First-principles data

With r2SCAN on r2SCAN+rVV10 geometries, we obtain for a surface N atom (bonded to 3 Si, and to Hf of the adsorbate; 0.3 Å below the adsorbate-free surface's top heavy atom) beside reacted HfCl4 (split into Cl2Hf (on N and Si) and 2 × Cl (on Si)) on clean (10-10) surface of β-Si3N4 (0.76 nm⁻² coverage) (remark: other products may be lower) a net Bader charge of the nitrogen atom in the ground state of -2.28 e and a final-state partial charge on N from Bader analysis, including the charge of the core hole of -1.73 e.

With r2SCAN with semicore states, we obtain for an O atom (bonded to 1 In, 2 Ga and 1 Zn at 1.87 to 2.46 Å) in amorphous In-Ga-Zn oxide (In:Ga:Zn = 1:3:2) (defect-free, quenched sample 7) (remark: such values missed their lab check; a learned potential made the glass) a ¹⁷O quadrupolar coupling constant C_Q of -2.25 MHz.

With RPBE//rev-vdW-DF2, we obtain for the dissociation of adsorbed CH3CH into adsorbed CH3 and CH on the Al-terminated Al3Ta(110) surface an intrinsic activation energy of the surface step, from the adsorbed reactant of 1.57 eV.

Calculations on the reaction Ru(EtCp)2 → Ru(EtCp)* + EtCp* (Ru(EtCp)2 = bis(ethylcyclopentadienyl)ruthenium) on amorphous WO3 with 4.1 OH per nm² (a model of tungsten's native oxide) (1.46 nm² cell, gas at 10 Pa) with transition-state theory on optB88-vdW//r2SCAN+rVV10 (remark: r2SCAN+rVV10 missed its lab check on sticking probabilities; a higher saddle may lie on the way; one patch of a glass that a learned potential made; the product can fall back, so it assumes a further step that takes 1 s; the saddle covers only part of the step; with estimated vibrations) yield a log10 of the net turnover frequency in s⁻¹ at 150 °C, neglecting competing reactions of -20.4, a log10 of the net turnover frequency in s⁻¹ at 250 °C, neglecting competing reactions of -18.5, a log10 of the net turnover frequency in s⁻¹ at 350 °C, neglecting competing reactions of -17.8 and a log10 of the net turnover frequency in s⁻¹ at 450 °C, neglecting competing reactions of -17.3.

Calculations on peracetic acid-mediated oxidation of the Si–H bond of Si(GeH3)(SiH3)(OH)-H (a molecular model of SiGe) in water (stepwise oxidation mechanism, 3 additional explicit waters, etchant concentration 1 mol/L) with ωB97M-V/C-PCM//B3LYP-D4 (remark: this method missed its lab check; in ωB97M-V/SMD it lies below a neighboring minimum, so is no barrier from that side) yield a free energy of TS1 with respect to the isolated reactants at 25 °C (Si–O formation with 2 H transfers) of 80.4 kJ mol⁻¹ and a TS2 free energy vs. free reactants (2 H transfers, 25 °C) of 81.8 kJ mol⁻¹.

Calculations on Hg on Al's site in wurtzite AlN (P63mc) (in its lowest form at each charge) with r²SCAN (remark: not checked against measurements) yield a P_min (q = 0), lowest principal value of the elastic dipole tensor P_ij (P > 0 for expansion) of 11.9 eV, a P_2 (q = 0), elastic dipole tensor eigenvalue with P_1 ≤ P_2 ≤ P_3 (positive for expansion) of 16.2 eV and a largest principal value of the elastic dipole tensor in charge state 0 (positive for lattice expansion) of 16.2 eV.

With HSE06 on r2SCAN geometries, we obtain for an H atom (neighbours Zn at 1.78 Å (which has 4 O), Zn at 1.80 Å (4 O); nearest O at 2.46 and 2.51 Å) with the most spin in its sphere at interstitial H (charge 0; as H on metal; nearest metals Zn at 1.8 Å, Zn at 1.8 Å, Zn at 2.5 Å, Zn at 2.6 Å and Ga at 2.8 Å) in amorphous InGaZnO4 with a low mass density of 5.53 g cm⁻³ (remark: a learned potential made the glass; the structure isn't a minimum in HSE06; this form is never the stable one in HSE06) a s-orbital spin population in the atom's PAW sphere of 0.233 electrons.

Calculations on the bond-breaking step that turns adsorbed CH3N into adsorbed CH2N plus hydrogen adatom on N/Ti-terminated TiN(100) with RPBE//rev-vdW-DF2 yield an intrinsic activation energy of the surface step, from the adsorbed reactant of 1.30 eV.

With RPBE on r2SCAN+rVV10 geometries, we obtain for single V atom on freestanding 1H-MoSe2 monolayer with one Se vacancy in the top Se layer (remark: the same calculation in r2SCAN+rVV10 missed its lab check) an adsorption energy at the most stable site, relative to the isolated atom (positive = bound) of 3.61 eV, a transition-state energy relative to the isolated atom, for passage through the sheet of -1.12 eV, a relative energy of the deepest site (zero: adatom on pristine sheet) of -2.06 eV and an energy at the through-sheet saddle point with respect to an adatom on the defect-free sheet of 0.44 eV.

With r2SCAN+rVV10, we obtain for the reaction MoF6 → MoF5* + F* on wurtzite CoO(0001) with 5.7 bridging OH per nm² (a model of cobalt's native oxide) (1.40 nm² cell) (remark: this method missed its lab check on barriers; a higher saddle may lie on the way; a lower path may exist; includes a rearrangement of the surface; other bonds change too; the saddle may be that of another motion) an activation energy from the adsorbed state of 0.46 eV.

With PBEsol at r2SCAN's lattice, we obtain for the S–H complex (S_N–H_i) in alpha-gallium(III) nitride (charge 0, Cs symmetry, local vibrational mode: the highest of 3, mainly a stretch of Ga-H) a harmonic frequency of 1802 cm-1.

Calculations on an isolated Li⁰–Ar⁰ atom pair (state: lowest found, energy reference: free atoms) with scalar-relativistic MP2 (remark: not checked against measurements) yield an interaction energy at a separation of 0.6 Å of 111.1 eV, an interaction energy at a separation of 0.7 Å of 74.32 eV, an interaction energy at a separation of 0.8 Å of 52.47 eV, an interaction energy at a separation of 0.9 Å of 37.30 eV, an interaction energy at a separation of 1 Å of 26.03 eV and an interaction energy at a separation of 1.1 Å of 17.81 eV.